First-principles data

Task: estimate the optB88-vdW//rev-vdW-DF2 result for W(CH$_{3}$)$_{6}$ surface species on an WSi$_{2}$(112) slab (tetragonal, Si-terminated) (remark: the same calculation in rev-vdW-DF2 missed its lab check).
Answer: ΔE$_{ads}$ (negative for stable adsorption) -0.73 eV and formation energy referenced to solid W and gas-phase CH$_{4}$ and H$_{2}$ 6.27 eV

Q: What does RPBE-D3//r²SCAN+rVV10 give for the β-Si$_{3}$N$_{4}$(0001) surface bearing 6.0 NH$_{2}$ and 6.0 NH per nm², with adsorbed SiH$_{4}$ (molecular adsorption, coverage 0.67 nm⁻²) (remark: not checked against measurements)?
A: The binding energy to the surface (negative if bound) is -0.23 eV.

Task: estimate the r²SCAN+rVV10 result for Mo(CO)6 adsorbed on diamond(100)-(2×1), with one H on each dimer atom (coverage 0.99 per nm², intact) (remark: not checked against measurements).
Answer: binding energy to the surface (negative if bound) -0.38 eV

Task: estimate the rev-vdW-DF2 result for iPrOH adsorbed on Ru(0001), with a full layer of H in fcc hollows (molecular adsorption, coverage 0.99 nm⁻²) (remark: not checked against measurements).
Answer: binding energy to the surface (negative if bound) -0.36 eV

Task: estimate the HSE06-D3//r²SCAN+rVV10 result for fluorine adatom on the clean MgO (100) surface (coverage of 0.71 nm⁻²) (remark: not checked against measurements).
Answer: binding energy to the surface (negative if bound) -1.37 eV and E(adsorbate/surface) − E(surface) − ½E(F$_{2}$) -0.60 eV

Q: What does ωB97M-V//r²SCAN+rVV10 give for SiH2(NEt2)2 adsorbed on α-cristobalite SiO2(101) with 2.4 OSiMe3 and 2.4 OH per nm² (molecular adsorption, coverage 0.61 nm⁻²) (remark: not checked against measurements; one of several forms of this termination)?
A: The binding energy to the surface (negative if bound) is -0.77 eV.

Task: estimate the rev-vdW-DF2//r²SCAN+rVV10 result for TiCl$_{4}$ adsorbed on the clean α-Al$_{2}$O$_{3}$(1$\bar{1}$02) surface (molecular adsorption, coverage 0.82 nm⁻²) (remark: not checked against measurements).
Answer: binding energy to the surface (negative if bound) -2.63 eV

Q: What does rev-vdW-DF2 give for CH$_{3}$C(CH$_{3}$)O on the (111) surface of nickel (remark: this method missed its lab check)?
A: The ΔE$_{ads}$ (negative for stable adsorption) is -0.79 eV and the ΔE$_{form}$ with CH$_{4}$, H$_{2}$O and H$_{2}$ gases as the energy reference is 2.08 eV.

Task: estimate the ωB97M-V//r²SCAN+rVV10 result for H$_{2}$/InP(110), clean surface (molecular adsorption, coverage 0.68 nm⁻²) (remark: the same calculation in r2SCAN+rVV10 missed its lab check).
Answer: binding energy to the surface (negative if bound) -0.12 eV

Q: What does ωB97M-V//r²SCAN+rVV10 give for adsorbed atomic H on clean monoclinic ZrO$_{2}$(001) (coverage of 0.93 nm⁻²) (remark: not checked against measurements; the surface is metastable, as it has a lower form)?
A: The binding energy to the surface (negative if bound) is -1.57 eV and the E(adsorbate/surface) − E(surface) − ½E(H$_{2}$) is 0.78 eV.

Task: estimate the RPBE-D3//r²SCAN+rVV10 result for acetone adsorbed on hydroxylated monoclinic HfO2(-111), with 2.3 terminal OH and 2.3 bridging OH per nm² (molecular adsorption, coverage 0.76 nm⁻²) (remark: not checked against measurements; a bond of the surface opens).
Answer: binding energy to the surface (negative if bound) -0.83 eV

Task: estimate the rev-vdW-DF2 result for MoO$_{2}$Cl surface species on an MoSi$_{2}$(112) slab (tetragonal, Si-terminated) (remark: this method missed its lab check; the surface itself rearranges).
Answer: ΔE$_{ads}$ (negative for stable adsorption) -4.80 eV and reaction energy to form it from solid molybdenum and gaseous HCl, H$_{2}$O and H$_{2}$ -3.02 eV

Q: What does RPA@PBEsol//r²SCAN+rVV10 give for EtSH adsorbed on TiN(111), with a full layer of O in the places of the next N (molecular adsorption, coverage 1.08 nm⁻²) (remark: not checked against measurements; an idealized termination)?
A: The binding energy to the surface (negative if bound) is -0.32 eV.

Q: What does HSE06-D3//r²SCAN+rVV10 give for Ru(EtCp)2 adsorbed on bare AlN(10-10) (molecular adsorption, coverage 0.59 nm⁻²) (remark: not checked against measurements; partly dissociated, with a bond stretched by over 18%)?
A: The binding energy to the surface (negative if bound) is -1.93 eV.

Task: estimate the RPA@PBEsol//r²SCAN+rVV10 result for atomic F adsorbed on θ-TaN(0001), with a full layer of NH in the places of the next N (coverage of 1.12 nm⁻²) (remark: not checked against measurements; an idealized termination; at best metastable, as a reacted form is lower in r2SCAN+rVV10; a bond of the surface opens).
Answer: binding energy to the surface (negative if bound) -2.59 eV

Q: What does optB88-vdW//rev-vdW-DF2 give for atomic Cl adsorbed on Al/Ni-terminated NiAl(110) precovered with 10.7 O per nm² (0.94 nm² cell) (remark: the same calculation in rev-vdW-DF2 missed its lab check on clean surfaces; the surface itself rearranges)?
A: The ΔE$_{ads}$ (negative for stable adsorption) is -3.16 eV and the ΔΔE_ads vs. clean surface (positive = weaker binding) is 0.13 eV.